When tris(dimethylamino)silane adsorbed on a full inhibitor layer of aniline (bound by aniline → C6H6N* + ½ H2; 2.7 per nm²), less one molecule per cell, on W (110), bare (1.48 nm² surface unit cell) is calculated with transition-state theory on rev-vdW-DF2//r2SCAN+rVV10 (remark: not checked against measurements; with estimated vibrations), the molecular desorption activation energy from the local Arrhenius slope at 250 °C is 0.82 eV, the log10 of the rate constant for non-dissociative desorption in s⁻¹ at 150 °C is 8.5, the log10 of the rate constant for non-dissociative desorption in s⁻¹ at 250 °C is 10.4 and the log10 of the rate constant for non-dissociative desorption in s⁻¹ at 350 °C is 11.7. When tetrakis(dimethylamido)hafnium adsorbed on a full inhibitor layer of 1,3-diisopropylimidazol-2-ylidene (bound by IiPr → C9H15N2* + ½ H2; 1.9 per nm²) on bare Ru(0001) (1.57 nm² cell) is calculated with transition-state theory on r2SCAN+rVV10 (remark: not checked against measurements; with estimated vibrations), the molecular desorption activation energy from the local Arrhenius slope at 250 °C is 0.65 eV, the log10 of the desorption prefactor of the molecularly adsorbed species in s⁻¹ at 250 °C is 19.1, the log10 of the rate constant for non-dissociative desorption in s⁻¹ at 150 °C is 11.3 and the log10 of the rate constant for non-dissociative desorption in s⁻¹ at 250 °C is 12.8. We ran transition-state theory on optB88-vdW//r2SCAN+rVV10 on H2 adsorbed on a full inhibitor layer of butanoic acid (bound by nPrCOOH + OH* → C4H7O2* + H2O; 0.7 per nm²) on methylated amorphous SiO2 (a model of SiOCH), with 2.8 Si-CH3 and 1.4 OH per nm² (1.45 nm² cell) (remark: r2SCAN+rVV10 missed its lab check on layers' densities and losses; one patch of a glass that a learned potential made; the slab may have a lower form) and found that its molecular desorption activation energy from the local Arrhenius slope at 250 °C is 0.07 eV, its log10 of the rate constant for non-dissociative desorption in s⁻¹ at 150 °C is 11.3, its log10 of the rate constant for non-dissociative desorption in s⁻¹ at 250 °C is 11.5, its log10 of the rate constant for non-dissociative desorption in s⁻¹ at 350 °C is 11.6 and its log10 of the rate constant for non-dissociative desorption in s⁻¹ at 450 °C is 11.7. We ran transition-state theory on rev-vdW-DF2//r2SCAN+rVV10 on HfCl4 adsorbed on a full inhibitor layer of aniline (bound by aniline → C6H6N* + H*; 1.7 per nm²) on clean, unfunctionalized surface of amorphous HfO2 (1.19 nm² surface unit cell) (remark: not checked against measurements; one patch of a glass that a learned potential made; with estimated vibrations) and found that its molecular desorption activation energy from the local Arrhenius slope at 250 °C is 1.77 eV, its log10 of the rate constant for non-dissociative desorption in s⁻¹ at 150 °C is -4.0, its log10 of the rate constant for non-dissociative desorption in s⁻¹ at 250 °C is 0.1 and its log10 of the rate constant for non-dissociative desorption in s⁻¹ at 350 °C is 2.8. We ran transition-state theory on r2SCAN+rVV10 on tetrakis(dimethylamido)hafnium adsorbed on Rh (111), bare (0.99 nm² surface unit cell) (remark: crowded by its periodic images; r2SCAN+rVV10's magnetism here may be an artefact) and found that its molecular desorption activation energy from the local Arrhenius slope at 250 °C is 4.03 eV, its log10 of the desorption prefactor of the molecularly adsorbed species in s⁻¹ at 250 °C is 23.6, its log10 of the rate constant for non-dissociative desorption in s⁻¹ at 150 °C is -24.4, its log10 of the rate constant for non-dissociative desorption in s⁻¹ at 250 °C is -15.2, its log10 of the rate constant for non-dissociative desorption in s⁻¹ at 350 °C is -9.0 and its log10 of the rate constant for non-dissociative desorption in s⁻¹ at 450 °C is -4.5. We ran transition-state theory on rev-vdW-DF2//r2SCAN+rVV10 on Mo(CO)6 adsorbed on a full inhibitor layer of aniline (bound by aniline → C6H6N* + ½ H2; 4.5 per nm²), less one molecule per cell, on TiN (100), bare (1.78 nm² surface unit cell) (remark: not checked against measurements; its electronic state is in doubt; with estimated vibrations) and found that its molecular desorption activation energy from the local Arrhenius slope at 250 °C is 0.36 eV, its log10 of the rate constant for non-dissociative desorption in s⁻¹ at 150 °C is 12.1 and its log10 of the rate constant for non-dissociative desorption in s⁻¹ at 250 °C is 12.9. When MoF6 adsorbed on bare Ir(111) (1.02 nm² cell) is calculated with transition-state theory on r2SCAN+rVV10 (remark: the adsorbed molecule has a nearly broken bond), the molecular desorption activation energy from the local Arrhenius slope at 250 °C is 0.91 eV, the log10 of the desorption prefactor of the molecularly adsorbed species in s⁻¹ at 250 °C is 17.0, the log10 of the rate constant for non-dissociative desorption in s⁻¹ at 150 °C is 6.2, the log10 of the rate constant for non-dissociative desorption in s⁻¹ at 250 °C is 8.3, the log10 of the rate constant for non-dissociative desorption in s⁻¹ at 350 °C is 9.6 and the log10 of the rate constant for non-dissociative desorption in s⁻¹ at 450 °C is 10.6. When MoO2Cl2 adsorbed on a full inhibitor layer of ethanol (bound by EtOH + OH* → C2H5O* + H2O; 3.4 per nm²), less one molecule per cell, on native oxide of molybdenum, modeled as amorphous MoO3 with 4.1 OH per nm² (1.46 nm² surface unit cell) is calculated with transition-state theory on rev-vdW-DF2//r2SCAN+rVV10 (remark: not checked against measurements; one patch of a glass that a learned potential made; with estimated vibrations), the molecular desorption activation energy from the local Arrhenius slope at 400 °C is 0.67 eV, the log10 of the rate constant for non-dissociative desorption in s⁻¹ at 250 °C is 11.7 and the log10 of the rate constant for non-dissociative desorption in s⁻¹ at 400 °C is 13.1. We ran transition-state theory on r2SCAN+rVV10 on bis(cyclopentadienyl)cobalt adsorbed on a full inhibitor layer of butanethiol (bound by BuSH → C4H9S* + ½ H2; 6.1 per nm²), less one molecule per cell, on Co (0001), bare (1.47 nm² surface unit cell) (remark: not checked against measurements; with estimated vibrations) and found that its molecular desorption activation energy from the local Arrhenius slope at 250 °C is 0.42 eV, its log10 of the desorption prefactor of the molecularly adsorbed species in s⁻¹ at 250 °C is 16.5, its log10 of the rate constant for non-dissociative desorption in s⁻¹ at 150 °C is 11.5, its log10 of the rate constant for non-dissociative desorption in s⁻¹ at 250 °C is 12.5 and its log10 of the rate constant for non-dissociative desorption in s⁻¹ at 350 °C is 13.1. We ran transition-state theory on r2SCAN+rVV10 on H2 adsorbed on a full inhibitor layer of benzenethiol (bound by PhSH → C6H5S* + ½ H2; 2.0 per nm²) on Mo (110), bare (1.54 nm² surface unit cell) (remark: this method missed its lab check on layers' densities and losses; includes a rearrangement of the surface) and found that its molecular desorption activation energy from the local Arrhenius slope at 250 °C is 0.22 eV, its log10 of the desorption prefactor of the molecularly adsorbed species in s⁻¹ at 250 °C is 15.0, its log10 of the rate constant for non-dissociative desorption in s⁻¹ at 150 °C is 12.4 and its log10 of the rate constant for non-dissociative desorption in s⁻¹ at 250 °C is 12.9. We ran transition-state theory on rev-vdW-DF2//r2SCAN+rVV10 on tetrakis(ethylmethylamido)hafnium adsorbed on non-crystalline Al2O3 with an areal fluorine density of 7.2 atoms nm⁻² (2.22 nm² surface unit cell) (remark: not checked against measurements; includes a rearrangement of the surface; one patch of a glass that a learned potential made; the slab has a lower form) and found that its molecular desorption activation energy from the local Arrhenius slope at 250 °C is 2.42 eV, its log10 of the rate constant for non-dissociative desorption in s⁻¹ at 150 °C is -4.6, its log10 of the rate constant for non-dissociative desorption in s⁻¹ at 250 °C is 1.0, its log10 of the rate constant for non-dissociative desorption in s⁻¹ at 350 °C is 4.7 and its log10 of the rate constant for non-dissociative desorption in s⁻¹ at 450 °C is 7.4. When pentakis(dimethylamido)tantalum adsorbed on Ru(0001) surface covered by disordered RuO2 with 3.8 OH/nm² (Ru native-oxide model) (1.57 nm² surface unit cell) is calculated with transition-state theory on optB88-vdW//r2SCAN+rVV10 (remark: not checked against measurements; its electronic state is in doubt; one patch of a glass that a learned potential made), the molecular desorption activation energy from the local Arrhenius slope at 250 °C is 2.33 eV, the log10 of the rate constant for non-dissociative desorption in s⁻¹ at 150 °C is -6.4, the log10 of the rate constant for non-dissociative desorption in s⁻¹ at 250 °C is -1.1, the log10 of the rate constant for non-dissociative desorption in s⁻¹ at 350 °C is 2.5 and the log10 of the rate constant for non-dissociative desorption in s⁻¹ at 450 °C is 5.1.